Simulation summary

| Compound | Space group | Case | Method | Remark | Electron affinity [eV] |
|---|---|---|---|---|---|
| Ga$_{5}$P$_{3}$As$_{2}$ | R3m | (11$\bar{2}$0) slab, 4.0 Å thick | r2SCAN+D4 | - | 3.63 |
| Sn$_{2}$GeS$_{5}$Se | - | nanosheet | revPBE | doubtful | 5.21 |
| GaAl4P5 | I-4 | (100) surface, 8.7 Å film | PBEsol+D3(BJ) | - | 4.92 |
| Zn4Se2TeS | I-42m | (100) surface, 11.4 Å film | DFT-r2SCAN | - | 3.77 |
| cubic AlCs$_{3}$F$_{6}$ | Fm$\bar{3}$m | (110) slab, 13.0 Å thick | DFT (LDA) | - | 1.74 |
| In$_{2}$NP | P3m1 | (11$\bar{2}$0) slab, 7.8 Å thick | DFT-HSE06 | - | 4.44 |
| CaSO$_{4}$ | F$\bar{4}$3m | (110) slab, 9.0 Å thick | PBE+D4 | - | 2.62 |
| Sc$_{2}$InN$_{3}$ | Immm | (010) slab, 9.1 Å thick | optB88-vdW | - | 3.13 |